{"compound": "loss of one H atom from adsorbed CH₃CH(CH₃)CH₃ to the Al/Rh-terminated RhAl(110) surface, leaving CH₃CH(CH₂)CH₃* and H*", "method": "optB88-vdW//rev-vdW-DF2", "remark": "not checked against measurements", "surface reaction energy ΔE, each adsorbate in its own cell [eV]": 0.50}
{"compound": "H/Ge(111)", "system": "reaction SiHSiH3(g) + H* → SiH2(SiH3)* (insertion in a surface bond) at a surface Ge atom, in-plane supercell area 1.25 nm²", "method": "ωB97M-V//r2SCAN+rVV10", "remark": "not checked against measurements; a structure isn't fully relaxed", "E(product) − E(separated reactants) [eV]": -2.94}
{"compound": "Ir(acac)3* → Ir(CH₃C(O)CC(CH₃)O)(acac)2* + H* on Ir(111)", "system": "acac: acetylacetonate", "method": "optB88-vdW//rev-vdW-DF2", "remark": "this method puts whole depositions too far uphill", "surface reaction energy ΔE, each adsorbate in its own cell [eV]": -0.90}
{"compound": "reaction TiCpCl* → TiCl* + (Cp)* on Al-terminated Al3Ti(110)", "method": "rev-vdW-DF2", "remark": "this method puts whole depositions too far uphill", "surface reaction energy ΔE, each adsorbate in its own cell [eV]": 1.23}